## SrMnZrN3 [P21/m], (001) surface, 14.6 Å film
vdW-DF2 results
remark: doubtful: it includes the strain energy of another functional's geometry
γ_surf: 1.3 J/m^2

## NbMo4 [Fmmm], (010) surface, 4.5 Å film
PET-MAD-S 1.6 (machine-learned potential) results
γ_surf: 2.7 J/m^2

## (100) Cr₄Ru surface [I4/m, No. 87], 12.8 Å film
HSE12s results
remark: doubtful: it includes the strain energy of another functional's geometry
γ_surf: 3.3 J/m^2

## (110) chalcopyrite BeGeN₂ surface, 4.4 Å film
HSE results
γ_surf: 2.4 J/m^2

## MgZrRhIn [F-43m], (110) surface, 11.6 Å film
vdW-DF-C09 results
remark: doubtful: it includes the strain energy of another functional's geometry
γ_surf: 1.8 J/m^2

## (11-20) Al₃As₂GaSb₂ surface [P3m1, No. 156], 6.3 Å film
GGA-PBEsol results
γ_surf: 0.6 J/m^2

## (001) Cl₄FeK surface [P2₁/c, No. 14], 14.6 Å film
MACE-MPA-0 (machine-learned potential) results
γ_surf: 0.0 J/m^2

## (100) CaGaPt₂Si surface [P4/nmm, No. 129], 8.3 Å film
TM results
remark: doubtful: it includes the strain energy of another functional's geometry
γ_surf: 1.3 J/m^2

## (001) Sc₅Si₂Te₂ surface [Cmce, No. 64], 10.8 Å film
GGA-PBEsol results
γ_surf: 1.3 J/m^2

## (100) CdHg₂S₃ surface [Imm2, No. 44], 8.3 Å film
HSE results
γ_surf: 0.3 J/m^2

## (110) N₅ScZr₄ surface [I4/m, No. 87], 15.2 Å film
LDA results
remark: doubtful: it includes the strain energy of another functional's geometry
γ_surf: 2.6 J/m^2

## (100) Rh₃Ru surface [I4/mmm, No. 139], 7.5 Å film
r²SCAN+rVV10 results
remark: doubtful: it includes the strain energy of another functional's geometry
γ_surf: 3.2 J/m^2

## (11-20) CuSbSn surface [P3m1, No. 156], 4.0 Å film
r²SCAN results
γ_surf: 0.5 J/m^2

## (110) Ag₂GeHgS₂Te₂ surface [Fmm2, No. 42], 9.0 Å film
HSE results
remark: doubtful: it includes the strain energy of another functional's geometry
γ_surf: 0.2 J/m^2

## CuAl8 [I4/mmm], (100) surface, 8.4 Å film
EAM (force field) results
γ_surf: 1.1 J/m^2

## (100) MgNi₂Si₂ surface [I4/mmm, No. 139], 11.4 Å film
vdW-DF3-opt2 results
remark: doubtful: it includes the strain energy of another functional's geometry
γ_surf: 1.5 J/m^2